Simulation summary

Sb₂GaN₂As (No. 156); GGA-PBEsol; compression modulus: 80 GPa
ordered Mg₀.₂₅Cd₀.₇₅Te₀.₅S₀.₂₅Se₀.₂₅ (No. 6); GGA-PBEsol; compression modulus: 46 GPa
CaLiP (No. 194); HSE; compression modulus: 53 GPa
ordered Ta₀.₅Nb₁.₅CP (No. 156); GGA-PBEsol; compression modulus: 246 GPa